[transition-state theory on HSE06-D3(BJ)//r²SCAN+rVV10] Si(100)-(2×1):H, one H per surface dimer atom, reaction Si-H* + Ti(NMe2)4 → Si-Ti(NMe2)3* + HNMe2 (ligand exchange on a hydrogen-ended surface), 1.18 nm² surface cell (remark: not checked against measurements; a lower path may exist): log₁₀ of the first-order rate constant for reaction from the adsorbed state, in s⁻¹, at 100 °C = 5.3, log₁₀ of the first-order rate constant for reaction from the adsorbed state, in s⁻¹, at 200 °C = 6.9, log₁₀ of the first-order rate constant for reaction from the adsorbed state, in s⁻¹, at 300 °C = 8.0, log₁₀ of the first-order rate constant for reaction from the adsorbed state, in s⁻¹, at 400 °C = 8.7
[transition-state theory on rev-vdW-DF2//r²SCAN+rVV10] low-cristobalite SiO2(101) with 4.9 single silanol groups per square nanometre, reaction Zn-O-H* + HfCl4 → Zn-O-HfCl3* + HCl (next cycle's ligand exchange; following O-H* + ZnMe2 → O-ZnMe* + CH4 and then O-ZnMe* + H2O → O-Zn(OH)* + CH4; the grafted Zn is bonded to one O and one OH of the surface), 1.63 nm² surface cell (remark: r2SCAN+rVV10 missed its lab check on barriers; the products lie above the transition state): log₁₀ of the first-order rate constant for reaction from the adsorbed state, in s⁻¹, at 100 °C = -1.7, log₁₀ of the first-order rate constant for reaction from the adsorbed state, in s⁻¹, at 200 °C = 1.5, log₁₀ of the first-order rate constant for reaction from the adsorbed state, in s⁻¹, at 300 °C = 3.6, log₁₀ of the first-order rate constant for reaction from the adsorbed state, in s⁻¹, at 400 °C = 5.0